| Compound | Space group | Functional | Density of states at the Fermi energy [per eV per atom] |
|---|---|---|---|
| CaAu₁₁Al | #12 | r2SCAN | 0.27 |
| Cu₁₀Zn | #12 | r2SCAN | 0.28 |
| MgHfAu2 | Fm-3m | r2SCAN | 0.48 |
| PtBeSi | #62 | r2SCAN | 0.16 |